[HSE06-D3(BJ)//r2SCAN+rVV10] hydroxylated monoclinic HfO2(-111), with 2.3 terminal OH and 2.3 bridging OH per nm², reaction O-H* + O-SiH3* → (O)2SiH2* + H2 (later ligand exchange; following O-H* + SiH3(NiPr2) → O-SiH3* + HNiPr2; the grafted Si is bonded to two O of the surface), 1.31 nm² cell (remark: r2SCAN+rVV10 missed its lab check on barriers; a higher saddle may lie on the way; the saddle covers only a later part of the step): barrier height ΔE‡ = 0.39 eV